First-principles data

rev-vdW-DF2 predicts that neutral antisite Se on the Pd sublattice (SePd) in Pd2Se3 (R-3c) (calculated in a cell of 30 atoms) has a D(E) averaged from about 0.4 eV below to about 0.4 eV above EF of 0.514 states/eV per atom.
DFT-PBEsol gives a neutral Zn-on-Cr antisite in BaZnCr2O8 (R-3) (36-atom cell) a total magnetization of the cell of 4 μB and a max. atomic spin moment ms of 1.222 μB.
DFT-HSE06 predicts that a (010)-oriented ordered Hg0.2Zn0.8S0.6Te0.4 surface (Cm) (6.1-Å-thick slab) has an ionization potential (IP) of 6.09 eV.
r2SCAN+rVV10 gives a Te-for-Br substitution (TeBr) in ordered YOBr0.5I0.5 (P4mm) (site fraction 1/4) a total magnetization of the cell of 1 μB.
DFT-HSE06 gives the (11-20) surface of CsRbPtC2 (P3m1) (5.5 Å film) a calculated minimum direct band gap of 1.718 eV.
DFT-r2SCAN predicts that ordered Sn0.2Ge0.4Si0.4 (P-1) has a calculated largest gap near EF of 0.413 eV and a calculated gap between the highest occupied and lowest unoccupied levels of 0.413 eV.
HSE06+D3(BJ) predicts that a Bi-for-Se substitution (BiSe) (next to 2 Pt and 1 Sn) in SnPtSe4 (C2/m) (site fraction 1/24) has a substitutional energy of 1.09 eV.
BLYP gives neutral antisite P on the Al sublattice (PAl) in ordered Ga0.75Al0.25P0.25As0.75 (Pmm2) (32-atom cell, μi = μi(pure element)) (remark: doubtful: it includes the strain energy of another functional's geometry) a defect formation enthalpy ΔHf of 3.36 eV.
DFT-PBEsol predicts that a Cr-for-Fe substitution (CrFe) in a sheet of Fe2Ga2S5 (site fraction 1/8) (remark: not the ground state; doubtful: the cells may be in different spin or electronic states, so their differences needn't come from the stated change) has a D(E) averaged from about 0.4 eV below to about 0.4 eV above EF of 0.369 states/eV per atom.
r2SCAN+SOC predicts that Nb3V8Al (P3m1) has a D(E) averaged from about 0.4 eV below to about 0.4 eV above EF of 1.098 states/eV per atom.
GAM gives a neutral Mo vacancy (VMo) in Mo2CoNi (P4/mmm) (32-atom cell, μi = μi(pure element)) (remark: doubtful: it includes the strain energy of another functional's geometry) a defect formation enthalpy ΔHf of 3.10 eV.
DFT-HSE06 predicts that a Ge-for-As substitution (GeAs) in Ag3AsSe4 (P-43m) (site fraction 1/4) has a D(E) averaged from about 0.4 eV below to about 0.4 eV above EF of 0.370 states/eV per atom.